First-principles data

* Al4As3Sb (I-42m, No. 121), bismuth incorporated on the antimony sublattice, 1 in 4: r2SCAN-L substitutional energy 0.72 eV
* Sc-V-Fe compound ScVFe4 (F-43m, No. 216), tungsten incorporated on the scandium sublattice, 1 in 4: MACE-MPA-0 (machine-learned potential) substitutional energy 1.34 eV
* Y-Ru-Cu-Zn compound Y4RuCu2Zn (R-3m, No. 166), cobalt incorporated on the copper sublattice, 1 in 8: HSE06 hybrid DFT substitutional energy 0.84 eV
* NbW2Mo (F-43m), Re substituting for W (next to 4 Mo and 4 W), 1 in 16: TM (remark: doubtful: it includes the strain energy of another functional's geometry) substitutional energy -0.20 eV
* GdH2O2Cl (P21/m, No. 11), zirconium incorporated on the gadolinium sublattice, 1 in 4: r2SCAN meta-GGA substitutional energy 2.37 eV
* PuNiGa (P31m), Ca substituting for Pu, 1 in 9: rVV10 (remark: not the ground state; doubtful: it includes the strain energy of another functional's geometry) substitutional energy 0.14 eV
* cadmium zinc sulfide CdZn6S7 (R3m, No. 160), boron incorporated on the zinc sublattice (site 2 of 6), 1 in 18: SevenNet-l3i5 (machine-learned potential) substitutional energy 2.17 eV
* magnesium cadmium selenide MgCd3Se4 (P-43m, No. 215), bismuth incorporated on the selenium sublattice, 1 in 16: r2SCAN-L (remark: doubtful: it includes the strain energy of another functional's geometry) substitutional energy 3.09 eV